DFT results

* amorphous InGaZnO4 (cooled at 270 K/ps), Ga atom (neighbours O at 1.84, 1.86 and 1.87 Å; H at 1.59 Å; nearest metal Zn at 2.93 Å; 1.59 Å from the defect) at an O vacancy holding one H (charge -1; as H on metal; the missing O was bonded to 2 In, 1 Ga and 1 Zn; nearest metals Ga at 1.8 Å, Zn at 1.9 Å, In at 2.3 Å, In at 3.5 Å and In at 3.6 Å): HSE06 ΔSCF on r2SCAN geometries (remark: not checked against measurements; a learned potential made the glass; metals trap two of the electrons, and in HSE06 such forms are almost never as stable as charge +1; includes a lasting rearrangement of the glass; without the cell's charged background, about 0.2 eV higher per unit of positive charge) Ga 2p core-level shift (CLS) from the mean Ga binding energy in the pristine film -0.18 eV